DFT results

We ran r2SCAN on Rb2InBiI6 (space group R3) (at 3 GPa) (remark: without LO-TO splitting) and found that its ω_max(Γ) is 132 cm-1. We ran r2SCAN on AuBi3Cu2Mg6 (space group Immm, #71) (remark: without LO-TO splitting) and found that its ω_max(Γ) is 256 cm-1.